Calculated properties

formula, space group, method, inverse screening length [Å⁻¹]
BaSrY2Al2Ti2O12, Cm, a fit to the RPA's screening (on r²SCAN's bands), 1.46
cristobalite-type BPO4, I-4, a fit to the RPA's screening (on r²SCAN's bands), 1.47
Cs4NiPdSbP3, Imm2, a fit to the RPA's screening (on r²SCAN's bands), 1.13
NaPbZrVO6, R3m, a fit to the RPA's screening (on r²SCAN's bands), 1.36
Cu2GaAlSe4, I-42m, a fit to the RPA's screening (on r²SCAN's bands), 1.22
K6Mg3H4F8, I-4m2, a fit to the RPA's screening (on r²SCAN's bands), 1.38
B2S3, Imm2, a fit to the RPA's screening (on r²SCAN's bands), 1.38
Ga3AsS3, P63mc, a fit to the RPA's screening (on r²SCAN's bands), 1.23
SrGeO3, P-1, a fit to the RPA's screening (on r²SCAN's bands), 1.36
LiCu2VSe4, P-42m, a fit to the RPA's screening (on r²SCAN's bands), 1.18
CsPrS2, R-3m, a fit to the RPA's screening (on r²SCAN's bands), 1.21
ScNbO4, I41md, a fit to the RPA's screening (on r²SCAN's bands), 1.43